Crystal, Space group, System, Method, Remark, Isotropic ⁶⁷Zn hyperfine coupling a [MHz], Axial ⁶⁷Zn hyperfine coupling b (A∥ = a + 2b) [MHz]
B4 zinc oxide, -, "point defect Sb(Zn), charge +2, spin 1/2, about C3v symmetry, nucleus: Zn with 4 O at 1.96 to 2.05 Å, 5.16 Å from the atom with the most spin", DD-PBE0 on HSE06 geometries, this charge is never the stable one; the isotropic part lacks core polarization, 2.27, 0.23
bixbyite In2O3, Ia-3, "Zn on In's site, charge +1, spin 1, on the In site with 6 O at a mean 2.19 Å, about C2 symmetry, nucleus: Zn with 4 O at 1.97 to 2.11 Å, part of the defect, 2.6 Å from the atom with the most spin", DD-PBE0 on HSE06 geometries, "a lower, rearranged state exists; the isotropic part lacks core polarization", -20.6, -0.69
diamond cubic Si, Fd-3m, "Zn on Si's site next to interstitial O, charge -1, spin 1/2, about Cs symmetry, nucleus: Zn with 4 Si at 2.34 to 2.48 Å, part of the defect, 2.48 Å from the atom with the most spin", HSE06 hybrid DFT, the isotropic part lacks core polarization, -13.5, 11.5
IGZO (InGaZnO₄), "P2/m, #10", "point defect S(O), Ga and Zn ordered in rows, charge +1, spin 1/2, on the O site with 2 Ga and 2 Zn at a mean 2.03 Å, about Cs symmetry, nucleus: Zn with 4 O at 1.91 to 2.02 Å and 1 S at 2.46 Å, 2.46 Å from the atom with the most spin", r²SCAN on HSE06 geometries, this charge is never the stable one; the isotropic part lacks core polarization, -30.1, 6.75